Computed values

We ran DFT (r2SCAN) on Na3Cd2SbS6 in C2/m and found that its m*_DOS (electrons) is 1.1 m_e, its effective DOS N_c (T = 300 K) is 2.8e+19 per cm³, its CB1–CB2 separation is 2.26 eV, its hole effective mass is 1.5 m_e, its DOS effective mass m*_DOS (holes) is 5.2 m_e and its VB effective density of states at 300 K is 3e+20 per cm³.
We ran r2SCAN+rVV10 on CaIn2Bi2 in Cmcm and found that its optical reflectivity R at 450 nm is 67 %, its optical reflectivity R at 550 nm is 71 %, its optical reflectivity R at 633 nm is 73 % and its optical reflectivity R at 650 nm is 72 %.
We ran r2SCAN+rVV10 on C28H29ClCuN3O4 in P1 and found that its ΔH_f is -0.05 eV atom⁻¹.
When Hf3Ta2Ge3 in P6_3/mcm is calculated with DFT (r2SCAN), the ε″ (interband, 3 eV) is 14 and the ε″ (interband, 5 eV) is 11.
When Li2UPuBr8 in P2/m is calculated with r2SCAN+U, the VB effective density of states at 300 K is 1.1e+21 per cm³, the ΔE to next VB (same spin) is 0.00 eV and the energy offset to the valence-band maximum of the other spin channel is 2.04 eV.
We ran r2SCAN shifted to the HSE06 gap on TlBiCr2O8 in P-3 and found that its photon energy at which the direct absorption coefficient reaches 1 μm⁻¹ is 3.26 eV, its calculated offset of the absorption onset above the band gap is 0.20 eV, its photon energy at which the direct absorption coefficient reaches 10 μm⁻¹ is 3.35 eV, its coefficient of direct absorption for 589 nm light is 0.00 per μm and its η_max of an ideal 0.5 μm thick solar cell (direct transitions only) is 2.3 %.
We ran DFT (r2SCAN) on ZrPtZn2 in Cmcm and found that its mean atomic volume is 16.5 Å³/atom.
We ran DFT (r2SCAN) on Ca3USc2P6 in C2/m and found that its m*_DOS (electrons) is 6.7 m_e, its effective DOS N_c (T = 300 K) is 4.3e+20 per cm³, its CB1–CB2 separation is 0.13 eV, its hole effective mass is 1.6 m_e, its DOS effective mass m*_DOS (holes) is 2.8 m_e and its VB effective density of states at 300 K is 1.2e+20 per cm³.
When LaPO4 in I4_1/amd is calculated with DFT (r2SCAN), the ab-plane effective electron mass is 11 m_e and the electron effective mass along c is 7.8 m_e.
When PuTiF6 in P-1 is calculated with hybrid DFT (HSE06), the calculated E_gap is 3.10 eV.
We ran r2SCAN+rVV10 on 3R-GaSe and found that its splitting of the top two valence bands is 1.21 eV.
When Sr3Ga2Si3 in Cmcm is calculated with DFT (r2SCAN), the nearest-neighbour Si–Si distance is 2.33 Å, the NN Ga–Si separation is 2.47 Å and the NN Sr–Si separation is 3.17 Å.
We ran r2SCAN+rVV10 on CaBi2Te4 in R-3m and found that its formation energy relative to the convex hull is 23 meV atom⁻¹, its cohesive energy is 3.19 eV atom⁻¹, its calculated density is 6.67 g cm⁻³ and its ΔE_f with SOC is -0.655 eV atom⁻¹.
We ran DFT (r2SCAN) on NaLi2IrCl6 in R3 and found that its principal EFG component V_zz at the Na site is 0.011 ×10²¹ V/m², its asymmetry parameter of the electric field gradient at Na is 0.00, its Na quadrupolar coupling constant C_Q (absolute value) is 0.027 MHz and its highest nuclear quadrupole resonance frequency of sodium is 0.014 MHz.
When LiGd2OsO6 in P21/c is calculated with DFT (r2SCAN), the average Bader volume of Li is 2.9 Å3, the average Bader volume of Gd is 14.0 Å3, the average Bader volume of Os is 10.4 Å3 and the average Bader volume of O is 12.5 Å3.
We ran r2SCAN+rVV10 on AgBi2S4 in Fd-3m and found that its free-carrier plasma energy without interband screening is 1.53 eV, its lowest-energy plasmon is 6.74 eV, its solar absorptance of an opaque sample is 69 %, its fraction of daylight transmitted by a 10-nm-thick film is 50 % and its ⟨ε_2^inter⟩ (800–2500 nm) is 4.5.
We ran DFT (r2SCAN) on SrAg5Ge2 in Immm and found that its mean atomic volume is 20.6 Å³/atom.
When CsRe(PO4)2 in P-3 is calculated with DFT (r2SCAN), the ΔH_f is -2.17 eV atom⁻¹.
We ran DFT (r2SCAN) on Pd3AgS in Pma2 and found that its Bader partial charge averaged over Pd sites is 0.08 e, its Bader partial charge averaged over Ag sites is 0.18 e and its Bader partial charge averaged over S sites is -0.41 e.
When KNa3TcO5 in C2/m is calculated with DFT (r2SCAN), the critical temperature for antiferromagnetic order is 10 K, the mean-field estimate of the ordering temperature is 17 K, the paramagnetic Curie–Weiss temperature is -16 K, the energy width of the spin-wave spectrum is 8.9 meV, the highest magnon speed is 5.7 km/s and the slowest magnon speed is 1.1 km/s.
We ran DFT (r2SCAN) on Ca2Hf3O8 in C2/m and found that its hole effective mass along [100] is 1.8 m_e, its hole effective mass along the b axis is 2.8 m_e and its m_h* (⊥ ab plane) is 6.0 m_e.
We ran r2SCAN+rVV10 on C10H6Cl6CuN2 in C2/c and found that its H 1s electron count per atom (filled states) is 0.7, its occupied H 1s band centre relative to the VBM is -6.31 eV, its Cl 3p electron count per atom (filled states) is 5.2 and its occupied Cl 3p band centre relative to the VBM is -2.58 eV.
We ran hybrid DFT (HSE06) on TlHg2PdBr8 in P-1 and found that its calculated E_g (direct) is 0.73 eV and its calculated electronic band gap E_g with SOC included is 0.67 eV.
When SrPd3Te in I4mm is calculated with DFT (r2SCAN), the principal EFG component V_zz at the Sr site is -0.68 ×10²¹ V/m², the asymmetry parameter of the electric field gradient at Sr is 0.00, the Sr quadrupolar coupling constant C_Q (absolute value) is 5.01 MHz, the highest nuclear quadrupole resonance frequency of strontium is 0.834 MHz, the principal EFG component V_zz at the Te site is 11.3 ×10²¹ V/m² and the asymmetry parameter of the electric field gradient at Te is 0.00.
We ran DFT (r2SCAN) on K2AgAl3F12 in R-3m and found that its principal EFG component V_zz at the Al site is -2.81 ×10²¹ V/m², its asymmetry parameter of the electric field gradient at Al is 0.01, its Al quadrupolar coupling constant C_Q (absolute value) is 9.96 MHz and its highest nuclear quadrupole resonance frequency of aluminum is 2.99 MHz.
When Ti8Rh7Al15 in Imm2 is calculated with DFT (r2SCAN), the Bader partial charge averaged over Ti sites is 1.20 e, the Bader partial charge averaged over Rh sites is -3.99 e and the Bader partial charge averaged over Al sites is 1.22 e.
When USe2Br2 in C2/m is calculated with r2SCAN+rVV10, the electron effective mass m_e* at 11° to [101] is 5.1 m_e and the electron effective mass m_e* at 11° to [10−1] is 23 m_e.
When C8H4CaO4 in P21/c is calculated with r2SCAN+rVV10, the CB effective mass m_e* at 5° from the a* direction is 4.1 m_e, the electron effective mass along the b axis is 12 m_e and the effective electron mass at 5° to the c direction is 24 m_e.
We ran r2SCAN+rVV10 on Rb2Nd2PaSe6 in C2/m and found that its hole effective mass along [100] is 39 m_e.
When RaAcCuTe3 in Cmcm is calculated with r2SCAN+rVV10, the occupied Te 5s band centre relative to the VBM is -10.33 eV, the Te 5p electron count per atom (filled states) is 4.8 and the occupied Te 5p band centre relative to the VBM is -2.02 eV.
We ran hybrid DFT (HSE06) on LiCrSnF6 in P312 and found that its calculated E_g (direct) is 4.68 eV and its calculated electronic band gap E_g with SOC included is 4.28 eV.
We ran DFT (r2SCAN) on Cr2Pt9Ga in P4/mmm and found that its K_0 is 238 GPa.